Within GGA-PBEsol, the band of the Si-O stretch of O bonded to Si and Ta (mixed with the motion of the slab's own bonds; one mode per cell) at the reacting site before the step Ta-O-H* + HfCl4 → Ta-O-HfCl3* + HCl (earlier: TaCl5 binds at O-H and loses Cl as HCl, then H2O replaces the grafted group's Cl with OH, releasing HCl (four times)) on low-cristobalite SiO$_{2}$(101) (single-silanol coverage: 4.9 nm⁻²) (1.6 nm² cell) (remark: not checked against measurements; rough, from few k-points) is found to have a per-cell infrared absorption intensity summed over x and y in the surface plane of 150 km/mol. Within rev-vdW-DF2, the band of the symmetric N-H stretch of hydrogen-bonded NH2 bonded to Si (one mode per cell) at the reacting site after the step N-H* + SiMe3(NMe2) → N-SiMe3* + HNMe2 on amorphous Si3N4 with 4.3 NH2 and 4.3 NH per nm² (1.2 nm² cell) (remark: not checked against measurements; one small patch, and a learned potential made the glass; the product may have lower forms) is found to have an I$_{IR}$ per cell (E ⊥ surface) of 0.4 km/mol. The band of the antisymmetric deformation of SiH3 bonded to Ge (2 modes per cell) at the reacting site after the step SiH3Cl(g) → SiH3* + Cl* (at the two atoms of one dimer (bare Ge and bare Ge)) on H/Si(001)-(2×1) (fully covered apart from the reacting sites) (2.4 nm² cell) was studied in r2SCAN+rVV10 (remark: not checked against measurements; the product may have lower forms), where its I$_{IR}$ per cell (E ⊥ surface) equals 2.2 km/mol.